Relaxed structures from a DFT study of one Zr atom on free-standing monolayer 1T-PtS2 with two S vacancies, one in each face and as close as they can be

They can include metastable forms and reference structures, such as a clean host or a free molecule. Learned potentials proposed many of the starting structures, and made any amorphous part.

A slab (Pt16S30Zr, net moment 2 μB), relaxed in r2SCAN+rVV10:
47
Lattice="14.0943 0 0 -7.0471 12.206 0 0 0 16" pbc="T T F"
S 11.289 2.608 6.645
S 4.62 2.669 6.604
S 7.901 8.477 6.645
S 0.827 2.453 6.744
S -0.891 5.581 6.721
S 2.646 5.593 6.744
S -2.662 8.647 6.721
S 0.887 8.652 6.704
S -4.511 11.698 6.745
S -0.883 11.704 6.744
S 7.948 2.535 6.77
S 6.168 5.619 6.77
S 9.702 5.604 6.767
S 4.445 8.698 6.778
S 2.706 11.709 6.778
Pt 2.688 1.554 7.9
Pt 6.186 1.536 7.995
Pt 9.69 1.526 8.033
Pt 13.177 1.456 8.043
Pt 0.865 4.55 7.956
Pt 4.422 4.593 7.995
Pt 7.935 4.584 7.994
Pt 11.447 4.569 7.992
Pt -0.884 7.629 7.953
Pt 2.651 7.643 7.974
Pt 6.164 7.632 8.033
Pt 9.678 7.632 7.992
Pt -2.676 10.684 7.956
Pt 0.896 10.683 7.974
Pt 7.848 10.687 8.044
Pt 4.445 10.706 8.078
S 4.374 0.513 9.213
S -0.88 3.531 9.206
S 2.629 3.535 9.213
S 6.175 3.567 9.239
S -2.618 6.628 9.25
S 0.872 6.601 9.197
S -4.431 9.681 9.207
S -0.897 9.664 9.197
S 2.625 9.655 9.222
S 7.928 0.48 9.275
S 11.463 0.5 9.296
S 9.691 3.567 9.256
S 4.378 6.628 9.275
S 7.933 6.612 9.256
S 6.163 9.68 9.296
Zr 0.96 0.558 9.396

A slab (Pt16S30Zr), relaxed in r2SCAN+rVV10:
47
Lattice="14.0943 0 0 -7.0471 12.206 0 0 0 16" pbc="T T F"
S 11.274 2.729 6.528
Pt 6.19 11.806 6.601
S 1.002 2.556 6.651
S 4.522 2.61 6.78
S 7.965 2.578 6.821
S -0.855 5.635 6.78
S 2.657 5.586 6.806
S 6.191 5.64 6.825
S 9.707 5.643 6.805
S -2.607 8.675 6.796
S 0.915 8.68 6.799
S 4.459 8.717 6.837
S 7.946 8.672 6.825
S -4.39 11.718 6.786
S -0.83 11.738 6.804
S 2.716 11.731 6.815
Zr 13.045 1.786 7.901
Pt 2.654 1.496 7.977
Pt 9.754 1.572 8.043
Pt -2.623 4.628 8.031
Pt 0.892 4.574 8.025
Pt 2.679 7.644 8.036
Pt -0.843 7.66 8.047
Pt -2.607 10.714 8.028
Pt 0.934 10.713 8.05
Pt -6.085 10.76 8.047
Pt 6.203 1.554 8.072
Pt 4.417 4.586 8.069
Pt 7.95 4.621 8.065
Pt -4.377 7.679 8.058
Pt 6.207 7.698 8.09
Pt 4.439 10.715 8.112
S 4.385 0.54 9.262
S 8.01 0.55 9.293
S 2.634 3.517 9.267
S 6.193 3.595 9.317
S 9.723 3.605 9.296
S -2.608 6.636 9.29
S 0.917 6.612 9.276
S 4.427 6.643 9.306
S 7.962 6.656 9.318
S -4.354 9.723 9.293
S -0.836 9.694 9.296
S 2.652 9.655 9.319
S 6.243 9.771 9.314
S 11.447 0.486 9.433
S -0.871 3.762 9.472

A slab (Pt16S30Zr, net moment 2 μB), relaxed in r2SCAN+rVV10:
47
Lattice="14.0943 0 0 -7.0471 12.206 0 0 0 16" pbc="T T F"
S 11.277 2.727 6.529
S 1.002 2.555 6.649
Pt 6.189 11.806 6.599
S 4.522 2.61 6.778
S 7.964 2.579 6.82
S -0.856 5.635 6.779
S 2.657 5.586 6.805
S 6.19 5.641 6.825
S 9.707 5.642 6.804
S -2.607 8.675 6.794
S 0.915 8.681 6.798
S 4.459 8.717 6.836
S 7.946 8.672 6.824
S -4.389 11.718 6.783
S -0.83 11.738 6.802
S 2.717 11.731 6.814
Zr 13.049 1.785 7.901
Pt 2.654 1.496 7.975
Pt 9.753 1.573 8.042
Pt -2.623 4.627 8.03
Pt 0.891 4.573 8.024
Pt 2.679 7.644 8.034
Pt -0.843 7.66 8.045
Pt -2.606 10.713 8.026
Pt 0.934 10.713 8.049
Pt -6.085 10.76 8.044
Pt 6.203 1.554 8.071
Pt 4.417 4.586 8.068
Pt 7.949 4.621 8.064
Pt -4.377 7.678 8.056
Pt 6.207 7.698 8.088
Pt 4.439 10.716 8.111
S 4.385 0.54 9.26
S 8.009 0.55 9.292
S 2.634 3.516 9.266
S 6.193 3.595 9.316
S 9.723 3.605 9.296
S -2.608 6.636 9.288
S 0.917 6.611 9.274
S 4.427 6.643 9.305
S 7.962 6.656 9.317
S -4.354 9.722 9.291
S -0.836 9.693 9.294
S 2.652 9.655 9.317
S 6.244 9.772 9.312
S 11.445 0.487 9.431
S -0.871 3.762 9.471

A slab (Pt16S30Zr, net moment 2 μB), relaxed in r2SCAN+rVV10:
47
Lattice="14.0943 0 0 -7.0471 12.206 0 0 0 16" pbc="T T F"
S 1.091 2.645 6.029
S -4.052 11.686 6.045
S 4.628 2.621 6.323
S -2.626 8.56 6.429
S 2.656 5.571 6.477
S -0.729 11.683 6.451
S 8.105 2.491 6.642
S -0.947 5.509 6.555
S 9.728 5.514 6.627
S 6.259 5.564 6.555
S 0.873 8.603 6.584
S 7.793 8.686 6.576
Pt -0.355 1.05 6.764
S 11.502 2.352 6.775
S 4.412 8.823 6.912
S 2.673 11.652 6.856
Pt 2.75 1.46 7.287
Pt -5.832 11.159 7.331
Pt -2.563 10.651 7.567
Pt 6.199 1.509 7.713
Pt 0.897 4.496 7.669
Pt 4.436 4.539 7.709
Pt 9.642 7.665 7.714
Pt -0.92 7.557 7.77
Pt 2.601 7.558 7.845
Pt 11.459 4.539 7.934
Pt 7.952 4.571 7.868
Pt 6.122 7.633 7.879
Pt 0.83 10.602 7.893
Pt 9.642 1.409 8.138
S 6.26 11.561 8.31
Pt 4.24 10.502 8.522
S -4.435 9.8 8.728
S 4.333 0.49 8.755
S 2.641 3.348 8.768
Zr 12.444 1.636 8.917
S 6.142 3.521 9.013
S 0.845 6.477 8.998
S -2.716 6.662 9.021
S -0.996 9.59 9.012
S 4.378 6.522 9.068
S 7.936 6.651 9.058
S 7.734 0.44 9.153
S 9.678 3.558 9.25
S 2.347 9.416 9.285
S -0.756 3.87 9.377
S 10.731 0.202 9.971
